Computed values

At the PBEsol ΔSCF on r²SCAN+rVV10 geometries level, a surface Hf atom (bonded to 5 O and H; 0.9 Å below the adsorbate-free surface's top heavy atom; one of 2 alike) beside reacted GeH4 (split into GeH3 (on O) and H (on Hf)) on pristine monoclinic HfO₂(001) (0.95 nm⁻² coverage) (remark: its lab check passed, but had no case like this; the surface is metastable, as it has a lower form; its calibration, in a metal, may not carry over; other products may be lower; less sure for a transition metal in a compound) shows a Hf 4f7/2 binding energy (referenced to the vacuum level of the adsorbate-free surface, calibrated to one measured line) of 21.76 eV.